| Formula | Symmetry | Theory | Result |
|---|---|---|---|
| hexagonal intermetallic NaBaBi | P-62m, hexagonal | r2SCAN+rVV10 and r2SCAN | maximum longitudinal piezoelectric stress coefficient 0.11 C/m²; maximum longitudinal piezoelectric strain coefficient 3.4 pC/N; max. piezo charge constant d (shear mode) 6.8 pC/N; absolute value of the hydrostatic piezoelectric charge coefficient 0.0 pC/N; max. longitudinal piezo voltage constant g 22.9 mV m/N; highest thickness coupling coefficient k_t² 0.2 % |
| HfTi2O | Cmmm | DFT (r2SCAN) | TCR at 300 K 0.40 % per K; ρ(77 K) 2.4 μΩ·cm; resistivity of a 8 nm nanowire along the most favorable of the three axes at 300 K 24 μΩ·cm; current-weighted carrier mean free path ℓ (300 K) 7.0 nm; Drude relaxation time at 300 K 15 fs; carrier thermal conductivity at 300 K according to the Wiedemann–Franz law 32 W/m·K |